Calculated properties

amorphous La2Si2O7, Re on Si's site, mean over sites, Fermi level at the valence band's top, against hcp Re and Si / r²SCAN (remark: the same calculation in HSE06 failed its lab check; a learned potential made the glass) / formation energy (charge +3): 0.65 eV / formation energy (charge +2): 1.66 eV / formation energy (charge +1): 3.57 eV / formation energy (charge 0): 6.03 eV / formation energy (charge -1): 9.18 eV
a-In0.1429Ga0.1429Zn0.1429O0.5714, Fe dopant on an In site, mean over sites, Fermi level at the valence band's top, against bcc Fe and tetragonal In / r²SCAN (remark: the same calculation in HSE06 failed its lab check; a learned potential made the glass) / formation energy (charge +1): 0.09 eV / formation energy (charge 0): 0.60 eV / formation energy (charge -1): 2.84 eV